First-principles data

DFT (PBEsol) gives a neutral Zr-on-Zn antisite defect (site 1 of 4) in ordered Hf₀.₂₅Zr₀.₇₅Zn₂ (#156) (36-site supercell) a DOS near E_F (about ±0.4 eV) of 0.881 states/eV per atom.